Calculated properties

Compound & Case & Method & d$_{min}$(Sb-Sb) in the cluster [Å] & d$_{min}$(Te_surf) [Å] & Total Bader charge of the cluster [e] & Σm_Hirshfeld over the cluster atoms (spin only) [μB] & Cluster/support interaction energy with the isolated cluster kept at its adsorbed geometry (positive for attraction) [eV] \\
\hline
6-atom antimony nucleus on the surface of monolayer MoTe$_2$ & lowest heaped or upright form & r2SCAN+rVV10 & 2.85 & 3.76 & 0.04 & 0.0 & 0.96 \\